DFT results

formula & space group & system & theory & remark & vibrational frequency in the harmonic approximation [cm⁻¹] \\
\hline
alpha-quartz SiO2 & P3221 & interstitial F next to interstitial H, charge 0, C1 symmetry, local vibrational mode: the 2nd highest of 3, a bend or wag of H across its bond to O, in a phonon gap & r2SCAN meta-GGA & its lab check passed, but had no case like this; less sure, as it changed much in a smaller cell & 1015 \\
chlorine-covered 2×1 silicon (001) surface & - & band of the Ge-Cl stretch of Cl bonded to Ge (one mode per cell) at the reacting site before the step SiCl2(g) + Cl* → SiCl3* (at a surface Ge atom next to Si), A_cell = 2.4 nm² & DFT (PBEsol) & - & 392 \\